Computed values

Formula; Space group; Case; Functional; Remark; Result
BaTiO₃(001) thin-film capacitor (polar tetragonal P4mm phase) with Ru-terminated RuAl(001) electrodes at zero bias (short circuit); -; 17 cation planes thick, ending in BaO, CsCl-type RuAl strained to fit the film, abrupt single-domain model, planes counted from the interface that the polarization points away from; r²SCAN+rVV10; "not checked against measurements; the electrode is strained by up to 5.9%"; "layer-projected DOS at the Fermi energy, cation layer 13 0.0016 per eV per cation; layer-projected DOS at the Fermi energy, cation layer 14 0.16 per eV per cation; layer-projected DOS at the Fermi energy, cation layer 15 0.0033 per eV per cation; layer-projected DOS at the Fermi energy, cation layer 16 0.33 per eV per cation; layer-projected DOS at the Fermi energy, cation layer 17 0.028 per eV per cation"
Al₃Sc (scandium trialuminide); Pm3̄m; freestanding 1.3-nm-diameter nanowire oriented along the [100] direction, 32 atoms per repeat, as Al24Sc8; PBEsol on rescaled r²SCAN geometries; -; DOS at EF 0.347 states/(eV atom)
gas-phase dissociation AlH3(NCMe) → AlH3 + MeCN; -; NCMe: acetonitrile; PBE0-D3(BJ)//ωB97X-D3(BJ); not checked against measurements; dissociation energy at 0 K 0.92 eV
Al(CH₃) on Ru(101̄5); -; 1.35 nm² cell; r²SCAN+rVV10//rev-vdW-DF2; "not checked against measurements; at best metastable in rev-vdW-DF2"; "ΔEf per adsorbate at 7.4 nm^-2 vs. Al(s), CH₄(g), H₂(g), mean -1.46 eV; ΔEf per adsorbate at 10.3 nm^-2 vs. Al(s), CH₄(g), H₂(g), mean -1.17 eV"
gaseous SiH2Me2; -; -; PBE0-D3(BJ); -; "dipole moment of the molecule, μ 0.80 D; orbital energy of the HOMO -8.82 eV; theoretical HOMO-LUMO energy gap 8.66 eV; ZPE correction to the electronic energy 236.2 kJ/mol; S° at T = 298 K 297 J/(mol K); harmonic vibrational frequency of the most intense IR band 2192 cm-1"
the reaction MoF6(g) + 7/2 SiH3N(CH3)2(g) → MoSi2(s) + 3/2 SiF4(g) + 7/2 HN(CH3)2(g) + 7/2 H2(g); -; -; rev-vdW-DF2; this method missed its lab check, putting depositions too far uphill; "ΔE_elec of reaction -7.16 eV; ΔG at 200 °C with each gas at 1 bar -9.06 eV; ΔG at 300 °C with each gas at 1 bar -9.48 eV; ΔG at 400 °C with each gas at 1 bar -9.89 eV"
BN (boron nitride); F4̄3m; Mn_B at the (111) CTB, a rotation twin, charge -1; HSE06 on r²SCAN geometries; not checked against measurements; "dopant segregation energy at the site closest to the fault plane, taken from the side of the polar fault with the lower dopant energy, negative values meaning segregation is favored -0.123 eV; minimum segregation energy over sites near the planar fault, for the side of the polar fault on which the defect has the lower energy, negative if bound to the fault -0.195 eV"
the reaction SiH3OH* → SiH2OH* + H* on Mo(321); -; -; harmonic transition-state theory on r²SCAN+rVV10//rev-vdW-DF2; "the same calculation in rev-vdW-DF2 missed its lab check on barriers; it probably has a faster way to split"; "log10(kf/s⁻¹) at 200 °C 13.0; log10(kf/s⁻¹) at 300 °C 13.1; log10(kf/s⁻¹) at 400 °C 13.1; log10 of the site-normalized backward rate constant in s⁻¹ at unit coverages, 300 °C 2.1; log10 of the fraction of gas-phase collisions with the surface that lead to reaction at 300 °C 0.0"
amorphous In-Ga-Zn oxide (In:Ga:Zn = 2:2:1); -; "O atom (bonded to 3 In; 3.63 Å from the defect) at interstitial H (charge -1; as a hydroxyl; nearest metals Ga at 2.3 Å, Ga at 2.8 Å, In at 2.9 Å, Zn at 2.9 Å and In at 3.3 Å)"; r2SCAN; "not checked against measurements; a learned potential made the glass; metals trap two of the electrons, and in HSE06 such forms are almost never as stable as charge +1; includes a lasting rearrangement of the glass; without the cell's charged background, about 0.2 eV higher per unit of positive charge; with the core hole its sign may differ"; "initial-state O 1s core-level shift (CLS) from the mean O binding energy in the defect-free film -0.59 eV; initial-state O 1s core-level shift (CLS) from the same atom's binding energy in the pristine structure 0.04 eV"
(110)-oriented silicon with hydrogen surface termination outside the reaction site; -; band of the bend of SiH bonded to Ge and two Si (2 modes per cell) at the reacting site after the step SiH2Cl2(g) → SiH2Cl* + Cl* (at two bonded surface atoms (bare Ge and bare Ge)), 1.3 nm² cell; r²SCAN+rVV10; "not checked against measurements; this method's intensities are noisy on Si and Ge, and weak ones by twofold or more; the product may have lower forms"; IIR per cell (E ⊥ surface) 1.5 km/mol
electron-attachment-induced fragmentation of vapor-phase GeH₂Cl₂ into GeHCl₂⁻ and neutral H; -; -; ωB97M-V//ωB97X-D3(BJ); not checked against measurements; 0 K thermochemical threshold energy 0.33 eV
AlN:B (16.7 cat%), layered hexagonal structure with the layers fixed flat; -; clamped to the wurtzite phase's (0001) plane at -1% biaxial strain, one quasi-random Al40B8N48 cell; r²SCAN+rVV10; -; "ECN of Al 3.5; average bond length of Al 1.815 Å; ECN of B 2.9; average bond length of B 1.480 Å; ECN of N 2.8; average bond length of N 1.699 Å"
reactant complex of the gas-phase abstraction CuI + H → Cu + HI; -; doublet; r²SCAN-D4//ωB97X-D3(BJ); not checked against measurements; relative enthalpy ΔH at 298 K (isolated reactants taken as zero) -161.7 kJ/mol
InGaZnO₄ in the amorphous phase; -; "Zn atom (bonded to 4 O; 3.68 Å from the defect) at interstitial H (charge -1; as H on metal; nearest metals Zn at 1.7 Å, Zn at 1.7 Å, Zn at 2.6 Å, Zn at 2.8 Å and Zn at 3.3 Å)"; r2SCAN; "such values missed their lab check; a learned potential made the glass; usually not the lowest form at this charge; includes a lasting rearrangement of the glass"; "nuclear quadrupole coupling constant C_Q of ⁶⁷Zn -19.9 MHz; asymmetry parameter η of the electric field gradient tensor 0.41"
CdHfO₃ (hexagonal, 4H polytype); -; stress-free; LDA; "not checked against measurements; the 4H hexagonal cell's phonons weren't tested"; E − E_perovskite 358.1 meV per formula unit
bare Mo(110) versus amorphous Si₃N₄ with surface densities of 4.3 nm⁻² NH₂ and 4.3 nm⁻² NH; -; "initial uptake of bis(ethylbenzene)molybdenum after the inhibitor aniline (100 Pa; a full layer wherever it stays), precursor at 10 Pa"; transition-state theory on optB88-vdW//r²SCAN+rVV10 (no better than guessing on published processes); "r2SCAN+rVV10 missed its lab check on sticking probabilities; first steps on ideal surfaces, not a film's selectivity; one patch of a glass that a learned potential made; the slab has a lower form; this approach missed its lab check on selectivity; uptake on Mo(110) is rough; uptake on Si3N4 is rough"; "decadic logarithm of the uptake rate ratio r(Mo(110))/r(Si₃N₄) at 150 °C -5.3; decadic logarithm of the uptake rate ratio r(Mo(110))/r(Si₃N₄) at 250 °C -4.2; decadic logarithm of the uptake rate ratio r(Mo(110))/r(Si₃N₄) at 350 °C -3.3"
amorphous In-Ga-Zn oxide (In:Ga:Zn = 1:3:6); -; "O atom (bonded to 2 Ga and 1 Zn; 3.18 Å from the defect) at interstitial H (charge -1; as a hydroxyl; nearest metals Ga at 2.4 Å, Zn at 2.6 Å, In at 2.7 Å, In at 2.7 Å and Zn at 3.0 Å)"; HSE06 on r²SCAN geometries; "such values missed their lab check; a learned potential made the glass; metals trap two of the electrons, and in HSE06 such forms are almost never as stable as charge +1"; NQCC C_Q for ¹⁷O 5.04 MHz
butanal adsorbed on α-cristobalite SiO2(101) with 4.9 single silanols per nm²; -; coverage 0.61 per nm², intact; r²SCAN+rVV10; "this method missed its lab check; at best metastable, as a reacted form is lower in r2SCAN+rVV10"; adsorption energy (negative if bound) -0.87 eV
gas-phase dissociation SiMe2(NEt2) → SiMe(NEt2) + CH3; -; -; CCSD(T)//ωB97X-D3(BJ); not checked against measurements; dissociation energy at 0 K 1.98 eV
ZB AlN:Be,O (2.08% of cations replaced by Be, 2.08% of anions by O); -; stress-free, one quasi-random Al47BeN47O cell; r²SCAN+rVV10; -; "ECN of O 3.1; average bond length of O 1.858 Å"
a free-standing (111) film of 6 cation layers cut from polar orthorhombic (Pca21) ZrO2; -; polar axis c, bare; r²SCAN+rVV10; this method missed its lab check; "relaxation of the metal-layer spacing d_1,2 compared with the bulk crystal (first layer on the positive side of the polarization) -0.6 %; relaxation of the metal-layer spacing d_2,3 compared with the bulk crystal (first layer on the positive side of the polarization) 0.8 %; relaxation of the metal-layer spacing d_3,4 compared with the bulk crystal (first layer on the positive side of the polarization) 0.7 %; relaxation of the metal-layer spacing d_4,5 compared with the bulk crystal (first layer on the positive side of the polarization) 0.5 %; relaxation of the metal-layer spacing d_5,6 compared with the bulk crystal (first layer on the positive side of the polarization) 0.1 %"
vacancy of Te beside a vacancy of Te across the layer in free-standing monolayer 2H-MoTe2; -; -; r²SCAN+rVV10; such values missed their lab check; "(-/0) defect level above the top of the valence band 1.03 eV; (-/0) defect level below the bottom of the conduction band 0.15 eV; (0/-1) charge transition level relative to the vacuum level -4.05 eV; (2-/-) defect level above the top of the valence band 1.62 eV; (2-/-) defect level below the bottom of the conduction band -0.44 eV; (-1/-2) charge transition level relative to the vacuum level -3.46 eV"
HfSi (hafnium monosilicide); Pnma; Cl in an interstitial position; LAK + defect scattering theory; "not checked against measurements; only the initial slope, as a whole at.% may add far less; spin-orbit coupling would change it"; Δρ0,avg/c in the dilute limit 61.4 μΩ cm per at.%
diamond-cubic germanium; Fd3̄m; substitutional Fe dopant, net spin 2 μB at charge 0 and 3 μB at charge -1, in a metastable form at charge -1; HISS; "the spin is unsure; may be a broken-symmetry spin state; such values missed their lab check"; "Franck–Condon shift dFC in charge state 0, from the geometry of charge state -1 0.05 eV; SHR in charge state 0, from the geometry of charge state -1 4.3; ħω_eff, charge state q = 0, along the 0/-1 configuration coordinate 11 meV; Franck–Condon shift dFC in charge state -1, from the geometry of charge state 0 0.06 eV; SHR in charge state -1, from the geometry of charge state 0 4.9; ħω_eff, charge state q = -1, along the 0/-1 configuration coordinate 12 meV"
single Y atom on freestanding pristine monolayer PtSe₂ in the 1T phase; -; at the transition state for passing through; r²SCAN+rVV10; the spin state depends on the k-mesh; "Hirshfeld magnetic moment of Y 0.01 Bohr magnetons; net spin magnetization 1 Bohr magnetons"
initially bare a-Al₂O₃ after replacement of 7.2 O/nm² with F (2 F per O replaced); -; 1.11 nm² cell; rev-vdW-DF2//r²SCAN+rVV10; "a rebuilt layer, which a real surface needn't reach; one patch of a glass that a learned potential made; the slab may be too thin"; shift of the vacuum level from the unmodified surface, relative to the potential deep in the slab 1.02 eV
AuAl₂ (purple plague); Fm3̄m; fluorite-type structure, in shear on (001) along [100], other stresses relaxed; RPBE; -; "true (Cauchy) shear stress when sheared by 1.4% 0.66 GPa; true (Cauchy) shear stress when sheared by 3.5% 1.55 GPa; true (Cauchy) shear stress when sheared by 7% 2.84 GPa; true (Cauchy) shear stress when sheared by 8.8% 3.15 GPa; true (Cauchy) shear stress when sheared by 9.6% 3.18 GPa; true (Cauchy) shear stress when sheared by 10.5% 3.21 GPa"
Pt(111) (clean surface); -; "reaction Ru(tmm)(CO)3 → C7H5O3Ru* + H* (by C-H scission; Ru(tmm)(CO)3 = tricarbonyl(trimethylenemethane)ruthenium), 1.07 nm² cell"; RPBE//r²SCAN+rVV10; "r2SCAN+rVV10 missed its lab check on barriers; its electronic state is in doubt"; TS energy relative to separated reactants 0.12 eV
hexagonal La2O3; P-3m1; F on O's site, charge 0, spin 1/2, on the O site with 6 La at a mean 2.73 Å, about C3v symmetry, nucleus: La with 7 O at 2.37 to 2.86 Å, with the most spin, mean of 3 alike; HSE06; "this charge is never the stable one; the defect's images may have set the spin's place"; "spin density integrated over the atom's Voronoi cell 0.092 electrons; s contribution to the site's PAW-sphere spin magnetisation 0.001 electrons; integrated p spin density inside the atomic PAW sphere 0.003 electrons; Nd↑ − Nd↓ in the atom's PAW sphere 0.040 electrons; Nf↑ − Nf↓ in the atom's PAW sphere 0.010 electrons"
amorphous In-Ga-O with In:Ga = 3:1; -; "In atom (bonded to 5 O; 2.88 Å from the defect) at interstitial H (charge +1; as a hydroxyl; nearest metals In at 2.8 Å, Ga at 2.9 Å, In at 2.9 Å, In at 3.1 Å and In at 3.1 Å)"; r2SCAN; "not checked against measurements; a learned potential made the glass; includes a lasting rearrangement of the glass; without the cell's charged background, about 0.2 eV higher per unit of positive charge; with the core hole its sign may differ"; "initial-state In 1s core-level shift (CLS) from the mean In binding energy in the defect-free film 0.46 eV; initial-state In 1s core-level shift (CLS) from the same atom's binding energy in the pristine structure 0.05 eV"
wurtzite AlN; P63mc; Li on Al's site next to Ti on Al's site, in its lowest form at each charge; DD-r²SCAN; not checked against measurements; "minimum principal component of the elastic dipole tensor for q = 0 (positive = expansive) 3.0 eV; intermediate eigenvalue of the elastic dipole tensor in charge state 0 (positive for lattice expansion) 11.3 eV; elastic dipole tensor, max. principal value (q = 0, > 0 for expansion) 11.4 eV"
3C-silicon carbide; -; Er atom occupying a Si lattice site, with the pure elements as reservoirs; HSE06; "the guest's 4f shell is frozen; not checked against measurements"; "formation energy ΔEf with the Fermi level at the center of the bandgap 4.30 eV; stable charge state q at midgap EF -1 e; energy of formation for net charge +1 with the electron chemical potential at the VBM 4.21 eV; energy of formation for net charge 0 with the electron chemical potential at the VBM 4.54 eV; energy of formation for net charge -1 with the electron chemical potential at the VBM 5.42 eV"